First-principles data

formula  space group  theory  computed direct gap Eg^dir [eV]  computed E_gap with SO coupling [eV]
SrCaCd2O4  R-3m  HSE06  3.27  3.26